Simulation summary

At the PBE0-D3(BJ)/SMD//B3LYP-D4 level, the aqueous cleavage of the Si-O bond of SiF3-OSi(OH)3 (a cluster model of SiO2) by water (helped by NH4⁺) (3 further explicit waters, etchant at 1 mol/L, associative path) (remark: this method missed its lab check) shows a Gibbs energy barrier at 25 °C (largest rise from the reactants or any minimum reached first) of 41.7 kJ/mol and a log10 of the Eyring rate per bond in s⁻¹ (25 °C, 1 mol/L of etchant) of 5.5.
According to HSE06 ΔSCF, an O atom (bonded to 2 Hf at 1.90 to 1.98 Å with an angle of 146°; 2.2 Å into the amorphous HfO2 from the interface) in a stack of HfO2 on the Ga-terminated GaAs(001) surface (remark: atoms' shifts narrowly missed their lab check; one small model of the interface) has a core-level O 1s binding-energy shift (relative to the mean line inside the amorphous HfO2) of -0.43 eV.
At the r²SCAN+rVV10//rev-vdW-DF2 level, the conversion of adsorbed Ni(C2H5)Cl and adsorbed hydrogen into adsorbed NiCl and adsorbed C2H6 on Ni(111) (remark: this method puts whole depositions too far uphill) shows a reaction energy (each species adsorbed separately) of 0.32 eV.
At the one-shot HSE06 on r²SCAN+rVV10 orbitals and geometries level, a free-standing (100) film of 6 cation layers cut from non-polar orthorhombic (Pbcn) Hf0.5Zr0.5O2 (indexed on a 4.9 × 5.7 × 5.2 Å cell, Hf and Zr in alternate planes, at +1.5% biaxial strain, bare) (remark: not checked against measurements) shows a surface energy (mean of both faces, relative to the equally strained crystal) of 1.75 J/m², an energy relative to the bulk monoclinic (P21/c) phase without strain of 642.0 meV per cation and an energy of the equally strained crystal that it was cut from relative to the bulk monoclinic (P21/c) phase without strain of 85.5 meV per cation.
According to HSE06+rVV10 on r²SCAN+rVV10 geometries, a single Co adatom on free-standing monolayer h-BN containing a B monovacancy with its 3 edge atoms substituted by O (remark: not checked against measurements; assumes that the spin changes freely) has a barrier to pass through the sheet from where it lands of 2.40 eV.
At the r²SCAN-D4//ωB97X-D3(BJ) level, the gas-phase abstraction Ir(MeCp)(chd) + CH3 → Ir(cyclo[CH2CHCHCHCHCH])(MeCp) + CH4 (chd: 1,3-cyclohexadiene) (remark: the same calculation in ωB97M-V missed its lab check on transition metals' reaction enthalpies) shows a reaction enthalpy at 298 K of -67.5 kJ/mol.
According to r²SCAN+rVV10, HfO2 in the antipolar Pbca structure with a cation-site Ge doping level of 18.8% (stress-free, one quasi-random Hf26Ge6O64 cell) has a mean Bader charge of Ge of 2.50 e, a mean Bader charge of Hf of 2.73 e and a mean Bader charge of O of -1.34 e.
At the detailed balance with unit sticking on optB88-vdW//rev-vdW-DF2 level, the C2H2 adsorbate on Mo(110) (remark: the same calculation in rev-vdW-DF2 missed its lab check on binding energies) shows a log10 of the desorption rate constant in s⁻¹ (200 °C) of -24.9, a log10 of the desorption rate constant in s⁻¹ (300 °C) of -17.6 and a log10 of the desorption rate constant in s⁻¹ (400 °C) of -12.5.
At the transition-state theory on optB88-vdW//r²SCAN+rVV10 level, bis(ethylcyclopentadienyl)ruthenium adsorbed on a full inhibitor layer of trimethoxy(propyl)silane (bound by Si(nPr)(OMe)3 → SiC5H13O2* + CH3O*; 1.7 per nm²) on clean TiN(100) surface (1.78 nm² cell) (remark: not checked against measurements; its electronic state is in doubt; with estimated vibrations) shows a Arrhenius activation energy of molecular desorption (250 °C) of 0.74 eV, a log10 of the rate constant of molecular desorption in s⁻¹ (150 °C) of 9.5, a log10 of the rate constant of molecular desorption in s⁻¹ (250 °C) of 11.2 and a log10 of the rate constant of molecular desorption in s⁻¹ (350 °C) of 12.3.
According to ωB97M-V/SMD//B3LYP-D4 with no outer waters, aqueous-phase [Ga(C2H3O3)(H2O)4]2+ (octahedral, singlet, ligand bound by 1 alcohol OH and 1 carboxyl O, protonated at coordinated alcohol O; ligand, in any protonation state: glycolate) has a Wiberg bond order from Ga to the ligand's carboxyl O of 0.49, a Wiberg bond order from Ga to the ligand's alcohol OH of 0.37, a lowest Wiberg bond order from Ga to water of 0.38 and a highest Wiberg bond order from Ga to water of 0.41.
At the rev-vdW-DF2 level, SnCl2(s) → SnCl2(g) (chain structure, space group Pnma, 4 formula units per primitive cell) (remark: this method missed its lab check on differences between like compounds) shows a change in zero-point energy on sublimation of -1.6 kJ/mol.
At the ωB97X-D3(BJ) level, the MoCl5 + Si(OH)(OSiH3)3 → Mo(OH)Cl4 + SiCl(OSiH3)3 transition state (gas phase) (doublet path; second reactant: a molecular model of a lone silanol; surface modeled: silica) shows a Si-Cl distance (forming bond) of 2.33 Å and a Si-Cl Mayer bond order (forming bond) of 0.58.